First-principles data

- Hf2Ti2Se3S5 (P1, triclinic): HISS (remark: doubtful: it includes the strain energy of another functional's geometry) E_mix (ref. HfTiS4 and HfTiSe4, both C2/c) 0.513 meV per atom
- Hf2Ti2Se5S3 (P1, triclinic): HISS (remark: doubtful: it includes the strain energy of another functional's geometry) E_mix (ref. HfTiS4 and HfTiSe4, both C2/c) 3.297 meV per atom